Formula & Symmetry & Method & Remark & Highest zone-center phonon frequency [cm⁻¹] \\
\hline
Hf$_{2}$PtPd & Amm2 & DFT-PBEsol & without LO-TO splitting & 175 \\